Computed values

monoclinic ZrO2 in P21/c, C on O's site, on the O site with 3 Zr neighbours at a mean 2.09 Å, net spin 0 μB at charge +4 and 1 μB at charge +3 / DD-r2SCAN (remark: it has rearranged away from the named sites; such values missed their lab check) / relaxation energy (charge +4, from the geometry of charge +3): 1.33 eV / Huang Rhys factor (charge +4, from the geometry of charge +3): 28 / effective phonon energy (charge +4, along the +4/+3 configuration coordinate): 42 meV / relaxation energy (charge +3, from the geometry of charge +4): 1.28 eV / Huang Rhys factor (charge +3, from the geometry of charge +4): 28 / effective phonon energy (charge +3, along the +4/+3 configuration coordinate): 41 meV